DFT (PBEsol) run on tetragonal Pd2CuAl3 (P4/mmm) finished: lowest optical phonon at the zone centre (negative if imaginary) = 90.07 cm⁻¹
PET-MAD-S 1.6 (machine-learned potential) run on rhombohedral TiNb3CN3 (R3m) finished: lowest optical phonon at the zone centre (negative if imaginary) = 107.0 cm⁻¹
DFT (PBEsol) run on Ru3GeSi2 (P4/mmm) finished: lowest optical phonon at the zone centre (negative if imaginary) = 94.68 cm⁻¹
MACE-MPA-0 (machine-learned potential) run on tetragonal Fe2Ge (I4/mmm) finished: lowest optical phonon at the zone centre (negative if imaginary) = 195.0 cm⁻¹
DFT (PBEsol) run on monoclinic Li2NbO3 (C2/m) finished: lowest optical phonon at the zone centre (negative if imaginary) = 129.4 cm⁻¹
DFT (PBEsol) run on monoclinic FeCo3Ni2 (C2/m) finished: lowest optical phonon at the zone centre (negative if imaginary) = 121.5 cm⁻¹
MACE-MPA-0 (machine-learned potential) run on tetragonal YRh2Sn (I4/mmm) (remark: doubtful: it relaxed to a cell whose proportions differ from the given one's by over 8%) finished: lowest optical phonon at the zone centre (negative if imaginary) = 119.7 cm⁻¹
PET-MAD-S 1.6 (machine-learned potential) run on monoclinic SrW2O6 (C2/m) finished: lowest optical phonon at the zone centre (negative if imaginary) = 83.73 cm⁻¹
DFT (PBEsol) run on hexagonal BaIrGa2 (P63/mmc) finished: lowest optical phonon at the zone centre (negative if imaginary) = 41.06 cm⁻¹
SevenNet-0 (machine-learned potential) run on orthorhombic PdAu4Al (Amm2) (remark: doubtful: it relaxed to a cell whose proportions differ from the given one's by over 8%) finished: lowest optical phonon at the zone centre (negative if imaginary) = 43.91 cm⁻¹
SevenNet-0+D3(BJ) (machine-learned potential) run on monoclinic YBiO4 (P2/c) finished: lowest optical phonon at the zone centre (negative if imaginary) = 86.60 cm⁻¹
rVV10 run on W2SnS5Te (Cm) finished: lowest optical phonon at the zone centre (negative if imaginary) = 47.56 cm⁻¹
DFT (PBEsol) run on tetragonal SrLa3Zn2 (P4/mmm) finished: lowest optical phonon at the zone centre (negative if imaginary) = 52.29 cm⁻¹
DFT (PBEsol) run on CrPd2Au6 (C2/m) (remark: not the ground state) finished: lowest optical phonon at the zone centre (negative if imaginary) = 78.85 cm⁻¹
PET-MAD-S 1.6 (machine-learned potential) run on Hf2Ta3Si4 (P21/c) finished: lowest optical phonon at the zone centre (negative if imaginary) = 99.00 cm⁻¹
rVV10 run on monoclinic ZrNbTe4 (C2/m) finished: lowest optical phonon at the zone centre (negative if imaginary) = 72.31 cm⁻¹
DFT (PBEsol) run on Ti2Ni2GeSi (Pmc21) finished: lowest optical phonon at the zone centre (negative if imaginary) = 134.0 cm⁻¹
DFT (PBEsol) run on V2Ni13 (P-1) finished: lowest optical phonon at the zone centre (negative if imaginary) = 126.1 cm⁻¹
SevenNet-l3i5+D3(BJ) (machine-learned potential) run on rhombohedral HfZrSnS6 (R3) finished: lowest optical phonon at the zone centre (negative if imaginary) = 58.18 cm⁻¹
DFT (PBEsol) run on tetragonal SrRuIrSi2 (I-4m2) finished: lowest optical phonon at the zone centre (negative if imaginary) = 133.9 cm⁻¹
PET-OMat-S (machine-learned potential) run on MoNi5 (P-62m) finished: lowest optical phonon at the zone centre (negative if imaginary) = 148.4 cm⁻¹
DFT (PBEsol) run on Ta2NbCo9 (R-3m) finished: lowest optical phonon at the zone centre (negative if imaginary) = 115.4 cm⁻¹
DFT (PBEsol) run on trigonal TaAlN2 (P3m1) finished: lowest optical phonon at the zone centre (negative if imaginary) = 151.2 cm⁻¹
DFT (PBEsol) run on monoclinic Pd7Cu5 (C2/m) finished: lowest optical phonon at the zone centre (negative if imaginary) = 56.93 cm⁻¹
PET-OMAD-S (machine-learned potential) run on orthorhombic PtSiS (Pca21) finished: lowest optical phonon at the zone centre (negative if imaginary) = 111.8 cm⁻¹
PET-OMAD-S+D3(BJ) (machine-learned potential) run on orthorhombic CsTlCu2Cl4 (I222) (remark: doubtful: it relaxed to a cell whose proportions differ from the given one's by over 8%) finished: lowest optical phonon at the zone centre (negative if imaginary) = 18.87 cm⁻¹
DFT (PBEsol) run on Hf2ZnC (R-3m) finished: lowest optical phonon at the zone centre (negative if imaginary) = 115.1 cm⁻¹
DFT (PBEsol) run on tetragonal K5HBr4 (I4/mmm) finished: lowest optical phonon at the zone centre (negative if imaginary) = -48.54 cm⁻¹, mean electronic relative permittivity = 2.652, long-wavelength refractive index (mean over directions) = 1.629, birefringence (extraordinary less ordinary index) = -0.005
DFT (PBEsol) run on tetragonal MgZn2Al2 (I4/mmm) finished: lowest optical phonon at the zone centre (negative if imaginary) = 111.0 cm⁻¹
DFT (PBEsol) run on tetragonal FeNi5 (P4/mmm) finished: lowest optical phonon at the zone centre (negative if imaginary) = 115.5 cm⁻¹
EAM (force field) run on orthorhombic Ti4NiAl7 (Immm) finished: lowest optical phonon at the zone centre (negative if imaginary) = 87.17 cm⁻¹
MACE-MPA-0 (machine-learned potential) run on hexagonal Sc2Zn3Al (P63/mmc) finished: lowest optical phonon at the zone centre (negative if imaginary) = 76.36 cm⁻¹